PET-OMat-S (machine-learned potential) gives In₇GaAsSb₇ [Cm, no. 8] a formation enthalpy of -0.12 eV per atom.
PBE+D3(BJ) gives ordered SnS₁.₂₅Se₀.₇₅ [Cm, no. 8] a formation enthalpy of -0.46 eV per atom.
SevenNet-l3i5 (machine-learned potential) gives AgCuPtSn [F4̄3m, no. 216] a mean atomic volume of 16.7 Å³/atom.
PBE predicts that MgZnO2 [R-3m] (-2% biaxial strain in the (0001) plane) has a unit-cell edge length a of 2.981 angstrom, a c of 14.98 angstrom, a volumetric mass density of 5.258 g/cc, a mean distance to the closest neighbouring atom of 2.113 angstrom, a minimum distance from Mg to its nearest neighbors of 2.099 angstrom and a maximum first-shell bond length around magnesium of 2.099 angstrom.
PET-MAD-S 1.6 (machine-learned potential) predicts that TiNbCSi [R3m, no. 160] has a mean atomic volume of 13.5 Å³/atom.
As measured, SrCl2 (cubic, Fm-3m) has a density of 3.052 g/cm³ (298 K). PBE predicts that strontium chloride [P4₂/mnm, no. 136] has a volumetric mass density of 2.557 g/cc, a mean distance to the closest neighbouring atom of 2.920 angstrom, a unit-cell edge length a of 6.763 angstrom, a c of 4.502 angstrom and an average of the 6 shortest interatomic distances from the Sr site of 2.921 angstrom.
LDA gives Ti₃TaNb₂C₆ [P6̄m2, no. 187] a mean density of states in a window of roughly ±0.4 eV centred on E_F of 0.433 states/eV per atom.
GFN1-xTB (tight binding) predicts that Ga₂AlAs₃ [P3m1, no. 156] (under biaxial strain of +1.6% in the (0001) plane) (remark: without LO-TO splitting) has a highest-frequency Γ mode without LO–TO splitting of 323 cm-1.